## La2V2Ge3 [Immm]
r2SCAN meta-GGA results
ρ: 6.37 g/cm^3
energy relative to the most stable decomposition products: 89 meV atom⁻¹
E_coh: 4.75 eV/atom
total density of states (TDOS) at E_F: 0.76 per eV per atom

## tetragonal ScMgNi₅ intermetallic [P4/nmm]
r2SCAN meta-GGA results
ρ: 6.63 g/cm^3
energy relative to the most stable decomposition products: 178 meV atom⁻¹
E_coh: 4.29 eV/atom
total density of states (TDOS) at E_F: 0.89 per eV per atom

## triclinic lanthanum niobium selenide LaNbSe₄ [P1̄]
r2SCAN+rVV10 results
ρ: 5.81 g/cm^3
energy relative to the most stable decomposition products: 139 meV atom⁻¹
E_coh: 5.02 eV/atom

## tetragonal strontium iridium oxide SrIr₂O₅ [P4₂/mnm]
r2SCAN meta-GGA results
ρ: 9.29 g/cm^3
energy relative to the most stable decomposition products: 89 meV atom⁻¹
E_coh: 5.20 eV/atom
total density of states (TDOS) at E_F: 0.40 per eV per atom